[SevenNet-0 (machine-learned potential)] trigonal WHfN₂ [P3m1, trigonal]: ΔHf = -0.83 eV per atom
[DFT-LDA] CoAgB2 [Amm2] (remark: doubtful: it includes the strain energy of another functional's geometry): ΔHf = 0.31 eV per atom
[PET-MAD-S 1.6 (machine-learned potential)] monoclinic C₅Si₁₁ [Pm, monoclinic]: ΔHf = 0.52 eV per atom
[DFT (PBE)] CrCoSi6As6 [P21]: ΔHf = -0.07 eV per atom